Calculated properties

compound & space group & system & functional & remark & result \\
\hline
an O vacancy with added 2 H near the interface of amorphous HfO2 on amorphous In2O3 & - & 2.4 Å into the amorphous In2O3 from interface 1 & HISS & one site in one model; a lower structure may be missing; the passivant doesn't stay bonded at the defect; a nearby site is lower; a lower state of another sort isn't counted; not checked against measurements & reaction energy for defect passivation using H2 molecules as source or sink of atoms, Fermi level at the middle of the amorphous In2O3 band gap (exothermic negative) -3.14 eV \\
iron (Fe) & No. 229 & ferromagnetic state & RPBE & - & bulk modulus from uniform scaling of the cell at fixed fractional coordinates 164 GPa \\
alpha-quartz silica & No. 154 & point defect Re(Si) & r²SCAN & - & Bader charge of the Re atom in charge state +2 2.80 e; Bader charge of the Re atom in charge state +1 2.54 e; Bader charge of the Re atom in charge state 0 2.10 e; Bader charge of the Re atom in charge state -1 1.68 e; Bader charge of the Re atom in charge state -2 1.75 e \\
asymmetric 25.3° tilt grain boundary about [0001], (1 -1 0 0)/(7 -4 -3 0) in hcp Ru & - & - & r²SCAN & - & excess volume per unit area 0.33 Å; nearest-neighbor Ru-Ru distance (shortest) 2.22 Å \\